According to collision-limit rate theory on PW6B95-D3(BJ)//ωB97X-D3(BJ), the gas-phase formation of SiH$_{2}$IN(CH$_{3}$)$_{2}$ and HI from SiH$_{2}$I$_{2}$ and HN(CH$_{3}$)$_{2}$ by protonolysis (remark: the same calculation in ωB97M-V missed its lab check on rates; no saddle was found, and the real rate may be far lower) has a log10 of an upper bound on the rate constant in cm³ molecule⁻¹ s⁻¹ (100 °C, high-pressure limit) of -11.9, a log10 of an upper bound on the rate constant in cm³ molecule⁻¹ s⁻¹ (200 °C, high-pressure limit) of -11.6, a log10 of an upper bound on the rate constant in cm³ molecule⁻¹ s⁻¹ (300 °C, high-pressure limit) of -11.4 and a log10 of an upper bound on the rate constant in cm³ molecule⁻¹ s⁻¹ (400 °C, high-pressure limit) of -11.2. At the r2SCAN + harmonic transition-state theory level, phosphorus diffusing interstitially in Ru$_{2}$Al$_{3}$ [I4/mmm] (direction of highest diffusivity, in the (001) plane, exposed to P2 at 1 bar, treated as a dilute solid solution with no compound precipitation) (remark: not checked against measurements) shows a log10 of the permeability in atoms/(m s) (100 °C) of -22.5, a log10 of the permeability in atoms/(m s) (400 °C) of -4.8 and a log10 of the permeability in atoms/(m s) (800 °C) of 3.4.